We ran r2SCAN on Sc4Mg3Zr (space group P4/mmm) and found that its R at λ = 450 nm is 52 %, its R at λ = 550 nm is 54 %, its R at λ = 633 nm is 56 % and its R at λ = 650 nm is 58 %.
We ran r2SCAN on intermetallic Cu<sub>3</sub>Ag (space group Pmmm) and found that its R at λ = 450 nm is 58 %, its R at λ = 550 nm is 68 %, its R at λ = 633 nm is 76 % and its R at λ = 650 nm is 79 %.
We ran r2SCAN on Pt<sub>9</sub>Si<sub>2</sub>Sb (space group P4/mmm) and found that its R at λ = 450 nm is 60 %, its R at λ = 550 nm is 62 %, its R at λ = 633 nm is 57 % and its R at λ = 650 nm is 55 %.
We ran r2SCAN on CaMgPt<sub>2</sub>P<sub>2</sub> (calcium magnesium platinum phosphide) (space group Pmc2<sub>1</sub>) and found that its R at λ = 450 nm is 43 %, its R at λ = 550 nm is 44 %, its R at λ = 633 nm is 44 % and its R at λ = 650 nm is 45 %.
We ran r2SCAN on Sc<sub>2</sub>NbRu<sub>5</sub>B<sub>2</sub> (scandium niobium ruthenium boride) (space group P4/mbm) and found that its R at λ = 450 nm is 54 %, its R at λ = 550 nm is 53 %, its R at λ = 633 nm is 48 % and its R at λ = 650 nm is 47 %.
When CaPd5Bi2 (space group Immm) is calculated with r2SCAN, the R at λ = 450 nm is 51 %, the R at λ = 550 nm is 54 %, the R at λ = 633 nm is 58 % and the R at λ = 650 nm is 59 %.
We ran r2SCAN on intermetallic Pd<sub>15</sub>AgSn<sub>4</sub> (space group P4/mmm) and found that its R at λ = 450 nm is 61 %, its R at λ = 550 nm is 66 %, its R at λ = 633 nm is 64 % and its R at λ = 650 nm is 64 %.
When intermetallic CaNiPdGa<sub>2</sub> (space group I-4m2) is calculated with r2SCAN, the R at λ = 450 nm is 54 %, the R at λ = 550 nm is 62 %, the R at λ = 633 nm is 63 % and the R at λ = 650 nm is 64 %.